DFT results

hybrid DFT (HSE06) run on In4GaAs2Sb3 in Imm2, (100) surface, 8.9 Å film finished: calculated band gap = 1.20 eV
PBEsol+DMFT run on Sr2Ca2FePtO8 in Amm2 finished: calculated band gap = 0.00 eV
hybrid DFT (HSE06) run on Cu2Au7 in P-62m finished: calculated band gap = 0.00 eV
hybrid DFT (HSE06) run on In2Cu2AgNi in P3m1, (11-20) facet, 4.4 Å film finished: calculated band gap = 0.00 eV
r2SCAN+rVV10 run on Nb2Sn2PtS10 in Cm, freestanding sheet, 2 layers (remark: doubtful: the gap is so narrow that the bands may be crossed or inverted) finished: calculated band gap = 0.11 eV
DFT (r2SCAN) run on HfNH in F-43m, (110) facet, 5.2 Å film finished: calculated band gap = 1.67 eV
BEEF-vdW run on GaNiTa in P-62m, (10-10) facet, 21.7 Å film finished: calculated band gap = 0.00 eV
mBEEF run on AgPt2 in P2_1/m, (100) facet, 8.1 Å film finished: calculated band gap = 0.00 eV
HISS run on Zn7Ag2Ca3 in R-3m finished: calculated band gap = 0.00 eV
DFT (r2SCAN) run on Zn4Hg2Cd2Se7S in Pm finished: calculated band gap = 0.62 eV
hybrid DFT (HSE06) run on NiCaO3 in I4/mcm finished: calculated band gap = 0.00 eV
HISS run on In2GeTe in I-42d, (110) facet, 6.8 Å film finished: calculated band gap = 1.00 eV
hybrid DFT (HSE06) run on Y4Al2O, (100) film, about 11 Å thick (on the ordered crystal's own axes), with In for the outermost Y finished: calculated band gap = 0.00 eV
DFT-LDA run on ZnIr2Cr in P4/mmm finished: calculated band gap = 0.00 eV
GW (G0W0 from PBEsol) run on Ga4AlN3P2 in C2, (100) surface, 7.7 Å film (remark: doubtful: the cells may differ in a second way, such as a distortion that only some of them made, so their differences needn't come from the stated change) finished: calculated band gap = 1.68 eV
hybrid DFT (HSE06) run on NbK2FrO4 in I-42m finished: calculated band gap = 5.08 eV